Relaxed structures from a DFT study of C on Si's site near the interface of SiO2 on the polar faces of 4H-SiC

They can include metastable forms and reference structures, such as a clean host or a free molecule. Learned potentials proposed many of the starting structures, and made any amorphous part.

A periodic cell (C92H8O63Si119), relaxed in r2SCAN:
282
Lattice="11.0972 0 0 -0.4268 11.089 0 -0.8096 0.6209 25.9901" pbc="T T T"
C 4.066 4.621 0.492
C 4.944 1.616 0.63
C 3.172 7.622 0.621
C 7.956 1.038 0.736
C 0.971 5.295 0.722
C 6.157 6.859 0.698
C 8.275 9.028 0.695
C 2.317 10.559 0.746
C 10.848 0.114 0.753
C 1.885 2.379 0.751
C 10.008 3.048 0.776
C 7.032 3.888 0.779
C 9.184 6.066 0.807
C 0.182 8.289 0.795
C 5.304 9.81 0.776
Si 3.63 2.886 1.219
Si 2.755 5.846 1.158
Si 6.595 2.173 1.35
Si 5.737 5.127 1.293
Si 7.853 7.321 1.347
Si 4.877 8.082 1.33
Si 1.895 8.817 1.335
Si 7.031 10.32 1.268
Si 1.458 0.66 1.372
Si 0.602 3.575 1.379
Si 8.736 4.318 1.388
Si -0.225 6.584 1.429
Si 9.982 9.502 1.371
Si 4.034 11.037 1.356
Si 9.63 1.365 1.491
C 2.746 5.845 3.119
C 6.588 2.156 3.236
C 3.617 2.899 3.154
C 5.722 5.115 3.194
C 7.871 7.324 3.231
C 4.873 8.076 3.215
C 1.899 8.81 3.226
C 7.028 10.316 3.189
C 4.029 11.039 3.237
C 1.462 0.672 3.255
C 9.596 1.392 3.327
C 0.612 3.612 3.258
C 8.731 4.362 3.261
C -0.226 6.577 3.284
C 9.995 9.527 3.254
Si 5.303 3.391 3.842
Si 2.335 4.129 3.816
Si 4.441 6.346 3.822
Si 1.492 7.077 3.848
Si 6.585 8.576 3.836
Si 6.164 0.434 3.861
Si 3.178 1.183 3.854
Si 0.204 1.9 3.921
Si 8.292 2.638 3.891
Si 10.44 4.85 3.892
Si 7.433 5.6 3.855
Si 9.577 7.811 3.887
Si 3.599 9.312 3.864
Si 0.612 10.032 3.879
Si 8.72 10.757 3.898
C 5.302 3.391 5.744
C 2.333 4.136 5.733
C 7.432 5.608 5.748
C 4.442 6.355 5.729
C 1.483 7.087 5.748
C 6.58 8.578 5.737
C 6.159 0.429 5.756
C 3.173 1.184 5.76
C 0.191 1.909 5.798
C 8.288 2.644 5.773
C 10.434 4.863 5.773
C 9.575 7.821 5.771
C 3.595 9.317 5.76
C 0.61 10.043 5.776
C 8.714 10.767 5.782
Si 1.47 0.682 6.412
Si 9.569 1.408 6.395
Si 6.575 2.15 6.382
Si 3.601 2.905 6.39
Si 0.629 3.643 6.389
Si 8.718 4.375 6.379
Si 5.718 5.123 6.363
Si 2.749 5.856 6.385
Si -0.226 6.594 6.378
Si 7.855 7.342 6.368
Si 4.872 8.081 6.373
Si 1.894 8.813 6.396
Si 9.999 9.546 6.408
Si 7.004 10.291 6.401
Si 4.024 11.039 6.394
C 5.711 5.13 8.246
C 7.849 7.356 8.245
C 1.465 0.691 8.306
C 9.564 1.412 8.269
C 6.568 2.147 8.268
C 3.598 2.905 8.293
C 0.629 3.65 8.271
C 8.718 4.379 8.257
C 2.74 5.861 8.286
C -0.227 6.607 8.257
C 4.868 8.087 8.268
C 1.888 8.821 8.29
C 9.996 9.558 8.295
C 6.999 10.302 8.294
C 4.019 11.043 8.294
Si 6.979 3.88 8.846
Si 9.15 6.138 8.839
Si 7.861 0.94 8.929
Si 4.868 1.674 8.948
Si 1.893 2.424 8.939
Si 10.024 3.127 8.867
Si 4.016 4.631 8.924
Si 1.031 5.372 8.93
Si 6.148 6.853 8.888
Si 3.167 7.588 8.921
Si 0.179 8.326 8.925
Si 8.28 9.073 8.921
Si 5.293 9.809 8.929
Si 2.318 10.546 8.935
Si -0.679 11.288 8.929
C 10.032 3.12 10.731
C 6.969 3.877 10.699
C 9.145 6.15 10.686
C 7.861 0.951 10.844
C 1.888 2.439 10.849
C 4.014 4.639 10.832
C 1.018 5.378 10.849
C 6.144 6.857 10.776
C 3.162 7.595 10.822
C 0.168 8.331 10.823
C 8.273 9.081 10.82
C 5.289 9.814 10.835
C 2.314 10.555 10.833
C -0.686 11.303 10.824
C 4.865 1.679 10.884
Si 8.717 4.386 11.12
Si 1.453 0.706 11.439
Si 5.75 5.125 11.389
Si 7.86 7.328 11.393
Si 1.875 8.827 11.447
Si 9.986 9.577 11.446
Si 9.569 1.452 11.485
Si 6.592 2.194 11.462
Si 3.583 2.932 11.511
Si 0.581 3.652 11.485
Si 2.735 5.875 11.469
Si -0.292 6.605 11.452
Si 4.872 8.082 11.451
Si 6.994 10.314 11.468
Si 4.013 11.029 11.506
C 8.725 4.378 12.845
C 1.46 0.711 13.299
C 5.792 5.116 13.267
C 7.864 7.301 13.26
C 1.86 8.832 13.325
C 9.983 9.608 13.319
C 6.607 2.22 13.409
C 0.542 3.66 13.448
C 2.749 5.892 13.374
C -0.338 6.6 13.373
C 4.879 8.076 13.361
C 6.981 10.318 13.372
C 9.559 1.481 13.472
C 3.569 2.954 13.475
C 4.019 11.022 13.463
Si 7.614 5.489 13.801
Si 8.349 2.925 13.905
Si 10.171 4.846 13.888
Si 4.524 6.335 13.907
Si 1.387 7.112 13.941
Si 6.611 8.526 13.944
Si 0.591 10.073 13.922
Si 6.164 0.492 13.992
Si 3.141 1.188 13.993
Si 0.202 1.902 14.03
Si 5.33 3.461 13.961
Si 9.499 7.893 13.964
Si 3.553 9.232 14.044
Si 8.688 10.801 14.017
Si 2.234 4.227 14.057
C 8.687 4.456 15.168
H 1.273 7.181 15.395
O 4.775 6.201 15.536
O 9.246 8.112 15.527
O 6.797 8.493 15.545
O 2.945 1.093 15.63
O 5.531 3.667 15.6
O 0.688 10.235 15.567
O 8.553 10.613 15.635
O 5.983 0.71 15.731
O 0.405 1.665 15.699
O 2.039 4.484 15.685
O 3.408 8.941 15.661
Si 1.532 0.563 16.258
H 8.664 4.51 16.252
Si 8.109 9.185 16.389
Si 5.228 4.985 16.504
C 6.143 1.332 16.83
H 10.245 1.536 16.948
Si 2.464 5.142 17.109
O 2.528 6.75 17.116
Si 3.224 8.226 17.12
O 7.285 1.812 17.154
O 3.957 4.599 17.425
O 6.826 9.876 17.472
O 5.102 1.49 17.581
O 6.357 5.368 17.592
O 9.007 8.826 17.746
O 9.815 1.298 17.786
O 4.689 8.128 17.786
O 1.268 11.496 17.856
O 2.201 9.087 18.029
Si 8.512 2.028 18.314
O 1.576 4.555 18.331
O 8.71 3.626 18.421
Si 5.957 8.931 18.429
O 9.16 6.29 18.594
Si 8.615 7.803 18.897
Si 1.606 10.287 18.921
Si 4.736 2.271 19.065
O 3.171 2.604 19.149
O 6.979 7.805 19.057
Si 6.039 5.104 19.197
O 5.686 3.513 19.256
Si 8.834 4.931 19.396
Si 2.008 3.639 19.606
O 5.285 9.781 19.638
O 8.077 1.342 19.698
O 0.238 9.973 19.711
H 4.968 5.918 19.753
O 2.753 10.61 20.045
O 0.708 2.822 20.128
O 7.389 5.179 20.085
O 5.133 1.2 20.164
O 9.314 8.302 20.266
O 9.936 4.64 20.524
Si 4.321 10.746 20.465
Si -0.9 9.546 20.779
O 2.518 4.567 20.861
O 9.195 10.774 21.145
Si 8.693 1.01 21.172
Si -0.382 3.397 21.203
O 9.663 2.248 21.587
O 1.072 6.586 21.753
O 4.7 10.582 22.034
O -0.141 8.981 22.103
O 7.422 0.893 22.183
Si 1.691 5.136 22.152
O 0.484 4.052 22.428
Si 0.246 7.563 22.753
Si 5.671 11.469 22.998
O 9.994 6.751 23.189
O 2.55 5.388 23.499
O 5.177 1.477 23.726
O 1.203 7.83 24.039
O 8.815 4.457 24.093
O 4.235 3.676 24.242
O 9.728 2.03 24.295
O 5.077 5.999 24.297
O 3.959 8.211 24.268
O 6.692 8.233 24.284
O 2.355 10.103 24.312
O 8.72 10.369 24.328
O 6.173 10.635 24.275
O -0.002 11.275 24.318
O 2.635 1.589 24.36
Si 9.59 5.863 24.469
Si 3.712 5.134 24.603
Si 4.115 2.166 24.721
Si 5.327 7.514 24.821
Si 2.453 8.553 24.761
Si 7.327 9.662 24.831
Si 1.498 11.326 24.892
Si 9.627 11.635 24.878
Si 8.774 3.121 25.04
O 7.411 2.15 25.321
O -0.096 5.641 25.284
O 8.561 6.767 25.348
H 0.989 3.012 25.646
H 6.253 4.495 25.675
H -0.65 8.864 25.69
H 4.465 10.443 25.672

A periodic cell (C92H8O63Si119, charge +3, net moment 1 μB), relaxed in r2SCAN:
282
Lattice="11.0972 0 0 -0.4268 11.089 0 -0.8096 0.6209 25.9901" pbc="T T T"
C 4.053 4.634 0.493
C 4.925 1.635 0.647
C 3.172 7.627 0.616
C 7.961 1.041 0.718
C 0.961 5.291 0.701
C 6.163 6.86 0.689
C 8.284 9.024 0.699
C 2.317 10.564 0.747
C 10.85 0.112 0.751
C 1.883 2.385 0.75
C 10.01 3.046 0.769
C 7.027 3.887 0.764
C 9.193 6.055 0.784
C 0.19 8.291 0.79
C 5.301 9.817 0.776
Si 3.62 2.903 1.231
Si 2.756 5.865 1.164
Si 6.585 2.176 1.342
Si 5.731 5.132 1.284
Si 4.877 8.089 1.325
Si 1.902 8.828 1.335
Si 7.028 10.324 1.26
Si 1.456 0.664 1.371
Si 0.595 3.573 1.379
Si 8.731 4.31 1.38
Si -0.223 6.606 1.435
Si 7.849 7.333 1.351
Si 9.983 9.507 1.373
Si 4.028 11.047 1.358
Si 9.63 1.364 1.488
C 2.75 5.845 3.117
C 6.598 2.151 3.227
C 3.621 2.901 3.159
C 5.729 5.112 3.186
C 7.883 7.317 3.227
C 4.882 8.073 3.209
C 1.909 8.809 3.225
C 7.039 10.313 3.182
C 4.037 11.037 3.237
C 1.471 0.672 3.253
C 9.605 1.39 3.324
C 0.62 3.612 3.255
C 8.737 4.358 3.252
C -0.218 6.573 3.278
C 10.007 9.524 3.253
Si 5.308 3.391 3.839
Si 2.341 4.131 3.818
Si 4.45 6.346 3.82
Si 6.591 8.577 3.833
Si 6.171 0.432 3.858
Si 3.185 1.184 3.854
Si 0.212 1.899 3.918
Si 8.299 2.636 3.886
Si 10.444 4.847 3.887
Si 7.437 5.596 3.851
Si 1.503 7.082 3.85
Si 9.583 7.814 3.889
Si 3.609 9.313 3.864
Si 0.623 10.034 3.879
Si 8.727 10.757 3.895
C 5.319 3.385 5.739
C 2.349 4.131 5.731
C 7.447 5.6 5.742
C 4.459 6.348 5.724
C 1.5 7.08 5.745
C 6.596 8.57 5.731
C 6.177 0.421 5.751
C 3.19 1.178 5.757
C 0.208 1.903 5.793
C 8.303 2.637 5.766
C 10.448 4.855 5.766
C 9.591 7.812 5.768
C 3.615 9.309 5.758
C 0.63 10.036 5.773
C 8.731 10.76 5.776
Si 1.491 0.673 6.406
Si 9.588 1.401 6.388
Si 6.594 2.142 6.379
Si 3.62 2.897 6.388
Si 0.647 3.633 6.384
Si 8.735 4.365 6.374
Si 5.737 5.114 6.363
Si 2.77 5.847 6.385
Si -0.208 6.582 6.374
Si 7.873 7.33 6.364
Si 4.893 8.07 6.373
Si 1.917 8.803 6.393
Si 10.021 9.537 6.401
Si 7.024 10.282 6.396
Si 4.045 11.031 6.392
C 5.733 5.123 8.247
C -0.204 6.593 8.25
C 7.869 7.342 8.239
C 1.488 0.682 8.297
C 9.585 1.402 8.261
C 6.588 2.138 8.262
C 3.62 2.898 8.289
C 0.652 3.64 8.264
C 8.738 4.369 8.252
C 2.767 5.854 8.283
C 4.894 8.075 8.268
C 1.916 8.809 8.284
C 10.02 9.547 8.284
C 7.022 10.29 8.288
C 4.043 11.033 8.29
Si 7.002 3.867 8.846
Si 9.173 6.124 8.836
Si 7.885 0.927 8.921
Si 4.893 1.663 8.947
Si 1.921 2.411 8.937
Si 10.049 3.117 8.861
Si 4.044 4.618 8.929
Si 1.063 5.356 8.921
Si 6.174 6.84 8.9
Si 3.2 7.575 8.927
Si 0.209 8.31 8.911
Si 8.309 9.053 8.908
Si 5.319 9.792 8.927
Si 2.344 10.533 8.925
Si -0.651 11.276 8.919
C 10.061 3.11 10.723
C 6.992 3.865 10.697
C 9.17 6.136 10.684
C 7.888 0.938 10.828
C 1.917 2.426 10.843
C 4.046 4.625 10.836
C 1.06 5.359 10.829
C 6.173 6.846 10.797
C 3.201 7.585 10.831
C 0.203 8.31 10.798
C 8.309 9.055 10.799
C 5.319 9.8 10.833
C 2.335 10.541 10.82
C -0.657 11.29 10.809
C 4.89 1.67 10.878
Si 8.735 4.377 11.119
Si 1.479 0.698 11.436
Si 5.775 5.111 11.413
Si -0.252 6.579 11.418
Si 7.886 7.317 11.41
Si 1.9 8.816 11.44
Si 10.021 9.559 11.412
Si 7.034 10.293 11.44
Si 9.593 1.443 11.468
Si 6.616 2.184 11.463
Si 3.606 2.922 11.526
Si 0.609 3.642 11.477
Si 2.769 5.864 11.473
Si 4.906 8.079 11.485
Si 4.036 11.022 11.481
C 8.753 4.354 12.843
C 1.484 0.699 13.293
C 5.825 5.093 13.293
C -0.276 6.549 13.318
C 7.909 7.286 13.306
C 1.88 8.813 13.309
C 10.028 9.572 13.278
C 7.045 10.282 13.316
C 9.593 1.467 13.438
C 6.635 2.196 13.396
C 0.574 3.645 13.425
C 2.792 5.88 13.373
C 4.926 8.075 13.427
C 3.988 10.992 13.425
C 3.592 2.942 13.491
Si 7.643 5.456 13.826
Si 8.368 2.898 13.898
Si 10.204 4.813 13.877
Si 4.559 6.318 13.947
Si 1.427 7.092 13.924
Si 9.604 7.832 13.872
Si 0.623 10.067 13.916
Si 8.743 10.793 13.942
Si 6.213 0.44 13.952
Si 3.162 1.181 14.018
Si 0.226 1.898 14.017
Si 5.357 3.427 13.999
Si 6.667 8.546 13.994
Si 2.25 4.224 14.066
Si 3.554 9.23 14.06
C 8.727 4.423 15.172
H 1.27 7.164 15.373
O 9.553 7.969 15.501
O 5.431 11.364 15.508
O 2.935 1.076 15.648
O 5.526 3.643 15.63
O 4.787 6.186 15.576
O 6.998 8.587 15.625
O 0.663 10.244 15.56
O 8.735 10.541 15.57
O 0.399 1.692 15.681
O 1.977 4.536 15.671
O 3.283 8.963 15.66
Si 8.501 9.031 16.15
Si 1.501 0.58 16.26
H 8.71 4.471 16.258
Si 5.168 4.933 16.543
H 10.194 1.786 16.964
Si 2.389 5.175 17.112
O 2.49 6.79 17.148
Si 3.054 8.312 17.133
O 3.856 4.569 17.417
O 7.014 1.715 17.58
O 9.692 1.455 17.724
O 6.229 5.325 17.695
O 8.761 8.979 17.72
O 4.54 8.374 17.782
O 1.596 0.451 17.864
C 6.178 0.777 17.851
O 6.15 10.646 17.917
O 4.951 1.105 18.1
O 2.052 9.143 18.091
O 1.461 4.622 18.318
Si 8.441 2.12 18.429
O 8.544 3.729 18.534
O 8.821 6.471 18.69
Si 5.551 9.207 18.675
Si 8.367 8.011 18.948
Si 1.425 10.35 18.968
O 6.756 8.231 19.059
O 2.928 2.599 19.187
Si 4.474 2.23 19.323
Si 5.807 5.047 19.271
O 5.466 3.458 19.37
Si 8.593 5.069 19.488
Si 1.816 3.706 19.616
O 0.006 10.042 19.656
O 8.108 1.361 19.805
H 4.723 5.896 19.754
O 4.87 9.807 19.97
O 0.458 2.989 20.135
O 7.135 5.236 20.176
O 2.441 10.682 20.218
O 9.049 8.547 20.295
O 4.757 1.315 20.602
O 9.729 4.839 20.601
Si 10.072 9.671 20.841
Si 3.953 10.835 20.798
O 2.406 4.594 20.863
Si 8.636 1.12 21.32
Si -0.571 3.587 21.26
O 9.217 10.947 21.356
O 9.475 2.455 21.706
O 1.054 6.674 21.734
O -0.211 9.017 22.076
O 7.308 0.892 22.231
Si 1.627 5.213 22.156
O 4.475 10.603 22.309
O 0.362 4.203 22.455
Si 0.211 7.622 22.742
Si 5.596 11.486 23.111
O 9.971 6.788 23.183
O 2.505 5.459 23.496
O 5.213 1.545 23.866
O 1.161 7.893 24.034
O 8.82 4.46 24.092
O 4.137 3.698 24.227
O 9.749 2.024 24.299
O 5.065 5.993 24.296
O 3.947 8.199 24.263
O 6.699 8.224 24.278
O 2.378 10.118 24.324
O 8.711 10.364 24.328
O 6.156 10.629 24.345
O -0.004 11.238 24.322
O 2.608 1.597 24.364
Si 9.585 5.872 24.441
Si 3.671 5.168 24.586
Si 2.446 8.563 24.748
Si 4.065 2.205 24.753
Si 5.323 7.512 24.804
Si 7.328 9.652 24.834
Si 1.494 11.324 24.89
Si 9.63 11.621 24.872
Si 8.79 3.116 25.03
O 7.437 2.135 25.322
O -0.106 5.694 25.285
O 8.568 6.771 25.355
H 0.992 3.019 25.644
H 6.248 4.491 25.659
H -0.639 8.864 25.685
H 4.455 10.446 25.674

A periodic cell (C92H8O63Si119, charge +3, net moment 1 μB), relaxed in r2SCAN:
282
Lattice="11.0972 0 0 -0.4268 11.089 0 -0.8096 0.6209 25.9901" pbc="T T T"
C 4.044 4.622 0.493
C 4.923 1.625 0.635
C 3.168 7.621 0.615
C 10.844 0.105 0.744
C 7.957 1.031 0.713
C 1.878 2.375 0.749
C 0.951 5.283 0.695
C 6.155 6.849 0.684
C 8.271 9.019 0.681
C 2.311 10.555 0.744
C 10.002 3.038 0.766
C 7.021 3.877 0.761
C 9.183 6.046 0.792
C 0.183 8.283 0.789
C 5.299 9.808 0.77
Si 3.616 2.892 1.227
Si 2.749 5.857 1.16
Si 6.58 2.165 1.336
Si 5.724 5.122 1.281
Si 7.838 7.329 1.346
Si 4.872 8.081 1.323
Si 1.896 8.82 1.335
Si 7.023 10.315 1.26
Si 1.45 0.654 1.368
Si 0.588 3.564 1.376
Si 8.724 4.299 1.382
Si -0.23 6.599 1.437
Si 9.974 9.499 1.363
Si 4.025 11.037 1.35
Si 9.625 1.355 1.485
C 2.749 5.834 3.115
C 6.598 2.138 3.224
C 3.622 2.887 3.157
C 5.729 5.1 3.184
C 7.881 7.308 3.224
C 4.882 8.062 3.209
C 1.909 8.798 3.224
C 10.004 9.512 3.247
C 7.039 10.301 3.182
C 4.038 11.025 3.233
C 1.47 0.66 3.251
C 9.604 1.379 3.321
C 0.619 3.6 3.253
C 8.736 4.345 3.253
C -0.218 6.562 3.279
Si 5.309 3.378 3.838
Si 2.342 4.118 3.816
Si 4.451 6.334 3.82
Si 6.591 8.566 3.834
Si 6.171 0.42 3.858
Si 3.186 1.17 3.853
Si 0.212 1.886 3.917
Si 8.299 2.623 3.887
Si 10.444 4.834 3.887
Si 7.437 5.585 3.851
Si 1.504 7.07 3.85
Si 9.582 7.803 3.887
Si 3.61 9.302 3.863
Si 0.622 10.022 3.877
Si 8.728 10.745 3.894
C 5.325 3.37 5.74
C 2.355 4.115 5.73
C 7.453 5.586 5.742
C 4.466 6.333 5.725
C 1.506 7.065 5.744
C 6.603 8.556 5.733
C 6.182 0.406 5.753
C 3.197 1.162 5.758
C 0.213 1.887 5.792
C 8.308 2.621 5.768
C 10.454 4.84 5.766
C 9.597 7.798 5.767
C 3.621 9.294 5.758
C 0.634 10.02 5.772
C 8.736 10.745 5.776
Si 1.498 0.657 6.407
Si 9.594 1.385 6.39
Si 6.6 2.125 6.384
Si 3.627 2.88 6.389
Si 0.654 3.617 6.383
Si 8.741 4.349 6.376
Si 5.745 5.098 6.365
Si 2.778 5.832 6.384
Si -0.201 6.567 6.373
Si 7.879 7.315 6.367
Si 4.9 8.055 6.376
Si 1.923 8.789 6.394
Si 10.027 9.522 6.402
Si 7.03 10.267 6.401
Si 4.053 11.015 6.396
C -0.193 6.575 8.248
C 7.881 7.325 8.243
C 1.501 0.663 8.298
C 9.595 1.383 8.265
C 6.6 2.119 8.269
C 3.634 2.879 8.291
C 0.664 3.621 8.262
C 8.748 4.35 8.254
C 5.746 5.104 8.251
C 2.78 5.836 8.281
C 4.908 8.058 8.272
C 1.929 8.793 8.285
C 10.03 9.529 8.286
C 7.033 10.272 8.295
C 4.057 11.015 8.296
Si 9.185 6.105 8.837
Si 7.896 0.908 8.931
Si 1.934 2.392 8.936
Si 10.061 3.098 8.862
Si 7.014 3.846 8.855
Si 4.057 4.599 8.93
Si 1.077 5.337 8.917
Si 6.187 6.821 8.902
Si 3.214 7.557 8.927
Si 0.222 8.292 8.909
Si 8.32 9.037 8.915
Si 5.332 9.775 8.938
Si 2.359 10.516 8.932
Si -0.638 11.258 8.92
Si 4.906 1.643 8.957
C 10.077 3.087 10.723
C 7.008 3.838 10.71
C 9.189 6.112 10.685
C 7.904 0.915 10.846
C 1.937 2.406 10.84
C 4.066 4.604 10.837
C 1.081 5.336 10.822
C 6.193 6.822 10.8
C 3.222 7.563 10.831
C 0.222 8.29 10.795
C 8.323 9.038 10.811
C 5.338 9.779 10.849
C 2.364 10.523 10.826
C -0.637 11.27 10.81
C 4.908 1.648 10.894
Si 8.754 4.352 11.124
Si 1.502 0.676 11.432
Si 5.794 5.088 11.418
Si -0.228 6.555 11.408
Si 7.907 7.293 11.408
Si 1.923 8.796 11.433
Si 10.043 9.539 11.409
Si 9.614 1.422 11.473
Si 6.632 2.155 11.486
Si 3.624 2.904 11.529
Si 0.628 3.62 11.47
Si 2.788 5.843 11.47
Si 4.929 8.053 11.49
Si 7.049 10.272 11.463
Si 4.058 11.001 11.517
C 8.773 4.326 12.848
C 1.518 0.677 13.287
C 5.85 5.07 13.301
C -0.242 6.523 13.304
C 7.94 7.258 13.304
C 1.913 8.795 13.299
C 10.058 9.549 13.275
C 9.62 1.443 13.447
C 0.594 3.62 13.412
C 2.813 5.858 13.368
C 4.957 8.045 13.437
C 7.067 10.264 13.36
C 6.657 2.161 13.451
C 3.612 2.925 13.495
C 4.076 10.988 13.474
Si 7.671 5.43 13.832
Si 9.643 7.801 13.85
Si 8.401 2.876 13.918
Si 10.233 4.79 13.872
Si 1.456 7.074 13.917
Si 0.656 10.044 13.905
Si 8.783 10.766 13.947
Si 6.241 0.409 13.999
Si 3.193 1.157 14.008
Si 0.259 1.875 14.01
Si 5.375 3.41 14.011
Si 4.576 6.287 13.953
Si 6.706 8.506 14
Si 3.585 9.211 14.047
Si 2.26 4.206 14.062
C 8.766 4.407 15.176
H 1.295 7.157 15.364
O 9.619 7.921 15.48
O 0.693 10.222 15.547
O 2.979 1.045 15.638
O 5.546 3.61 15.642
O 4.773 6.131 15.584
O 7.064 8.549 15.633
O 3.31 8.957 15.644
O 8.782 10.508 15.583
O 0.444 1.672 15.672
O 1.936 4.536 15.656
O 5.813 11.334 15.728
Si 8.584 8.979 16.14
Si 1.542 0.555 16.245
H 8.755 4.46 16.261
Si 5.136 4.879 16.563
C 6.822 0.413 16.856
O 7.44 1.512 17.102
H 10.37 1.811 17.062
Si 2.36 5.153 17.105
O 2.541 6.762 17.136
Si 3.098 8.286 17.112
O 3.803 4.472 17.389
O 6.149 5.303 17.737
O 4.609 8.357 17.698
O 8.885 8.941 17.7
O 6.378 10.55 17.72
O 1.194 11.513 17.841
O 9.932 1.561 17.891
O 4.808 1.704 17.876
O 2.093 9.111 18.066
O 1.41 4.655 18.313
Si 8.503 2.074 18.352
O 8.41 3.687 18.495
Si 5.684 9.19 18.515
O 8.849 6.407 18.603
Si 8.45 7.953 18.902
Si 1.478 10.332 18.938
O 6.841 8.185 18.96
Si 4.368 2.454 19.27
O 2.779 2.616 19.334
Si 5.714 5.244 19.339
Si 8.52 5.042 19.436
O 8.044 1.334 19.698
Si 1.71 3.768 19.65
O 5.128 3.788 19.69
H 4.769 6.295 19.706
O 0.081 10.016 19.67
O 5.023 9.867 19.782
O 0.355 3.047 20.144
O 2.543 10.683 20.125
O 7.105 5.339 20.157
O 4.922 1.325 20.281
O 9.128 8.478 20.254
O 9.619 4.834 20.587
Si 4.08 10.882 20.59
Si 10.085 9.664 20.804
O 2.297 4.675 20.878
Si 8.589 1.108 21.219
O 9.173 10.933 21.231
Si -0.668 3.612 21.27
O 9.402 2.438 21.665
O 0.995 6.724 21.774
O -0.261 9.07 22.109
O 4.499 10.68 22.136
O 7.296 0.898 22.176
Si 1.536 5.251 22.187
O 0.253 4.25 22.47
Si 0.159 7.675 22.775
Si 5.584 11.493 23.042
O 9.923 6.83 23.209
O 2.437 5.451 23.525
O 5.187 1.525 23.831
O 8.8 4.46 24.091
O 1.118 7.932 24.064
O 4.116 3.693 24.213
O 9.75 2.028 24.292
O 5.03 5.986 24.286
O 3.931 8.196 24.256
O 6.684 8.209 24.276
O 2.391 10.128 24.324
O 8.686 10.375 24.314
O 6.123 10.601 24.266
O -0.015 11.224 24.321
O 2.588 1.6 24.364
Si 9.56 5.873 24.442
Si 3.638 5.159 24.579
Si 4.055 2.197 24.733
Si 2.436 8.572 24.749
Si 5.304 7.501 24.796
Si 7.3 9.653 24.806
Si 1.485 11.321 24.884
Si 9.618 11.62 24.86
Si 8.782 3.111 25.023
O 7.433 2.119 25.315
O -0.126 5.693 25.282
O 8.543 6.759 25.366
H 0.988 3.009 25.643
H 6.243 4.484 25.655
H -0.642 8.853 25.684
H 4.46 10.439 25.667
